Simulation summary

Crystal  Space group  Case  Theory  Result
NdTiGe  P4/nmm, tetragonal  -  r2SCAN meta-GGA  net magnetic moment 1.7 μB per atom
(010)-oriented Mg2CdS2Se surface  Cmc21, orthorhombic  3.6 Å thick  HISS  ionization potential 7.1 eV
pyrite-type PbO2  -  Ge_{Pb} defect, 6.25% Ge doping  MS0  calculated gap between filled and empty levels 0.000 eV
(101)-oriented Ti4CoGe3 surface  I4/mcm, tetragonal  11.0 Å thick  DFT-LDA  work function 4.1 eV